Compound & Space group & System & Functional & Result \\
\hline
Mg8 Ni3 Rh1 & C2/m, #12 & - & r2SCAN+rVV10 & average DOS within approximately ±0.4 eV of the Fermi level 0.420 states/eV per atom; mixing enthalpy with respect to I4/mmm Mg$_2$Rh and I4/mmm Mg$_2$Ni -0.506 meV/atom \\
Nb1 S8 Sn1 W1 Zr1 & P$\bar{1}$, #2 & - & r2SCAN+D3(BJ) & average DOS within approximately ±0.4 eV of the Fermi level 0.343 states/eV per atom \\
Al2 C1 La6 O1 & Fm$\bar{3}$m, #225 & - & TPSS & average DOS within approximately ±0.4 eV of the Fermi level 0.607 states/eV per atom \\
Si11 Sn3 & R3m, #160 & fixed Ge$_3$Si$_{11}$ cell & AM05 & average DOS within approximately ±0.4 eV of the Fermi level 0.110 states/eV per atom \\